Calculated properties

BaTiS3 (Cc) by r²SCAN+SOC -> r2SCAN Eg w/ SOC 0.66 eV [lab value: BaTiS3 (hexagonal, P63cm): band gap 0.3 eV (approximate value)]
sodium niobium telluride (NaNbTe2) (P63/mmc, no. 194) by r²SCAN+SOC -> r2SCAN Eg w/ SOC 0.63 eV
Ag3At2Cl (Imm2, no. 44) by r²SCAN+SOC -> r2SCAN Eg w/ SOC 0.36 eV
K3ClF6 (P21/c, no. 14) by r²SCAN+SOC -> r2SCAN Eg w/ SOC 3.29 eV